Li2CaAg2P2 in R-3m, (10-11) surface, 7.3 Å film; HSE12 (remark: doubtful: this k-mesh is coarse for a metal); VBM depth below vacuum: 3.74 eV
TiPdNiGa(110) in F$\bar{4}$3m, 4.2 Å film; DFT (PBEsol); specific surface energy: 1.70 J/m2
kesterite-type Cu$_{2}$ZnGeTe$_{4}$, point defect Ag$_\text{Zn}$, 1 in 5; DFT (r2SCAN); computed E$_{gap}$ (HOMO-LUMO): 0.000 eV
CsKNa$_{2}$Se$_{2}$ in P2$_{1}$/m; DFT (r2SCAN); conduction-band effective mass: 0.27 m0